DFT results

crystal & space group & case & method & traction at a rigid opening displacement of 0.25 Å [GPa] & traction at a rigid opening displacement of 0.45 Å [GPa] & traction at a rigid opening displacement of 0.65 Å [GPa] & traction at a rigid opening displacement of 0.9 Å [GPa] & traction at a rigid opening displacement of 1.4 Å [GPa] & traction at a rigid opening displacement of 2.2 Å [GPa] \\
\hline
iridium (Ir) & Fm$\bar{3}$m & decohesion at a (111) layer of zirconium atoms substituting for iridium, 3.91 Zr atoms/nm² (1 per 4 primitive surface cells), charge-neutral supercell, cleaved between atomic layers 2.22 Å apart & r2SCAN & 34.0 & 39.9 & 37.5 & 30.4 & 16.2 & 4.73 \\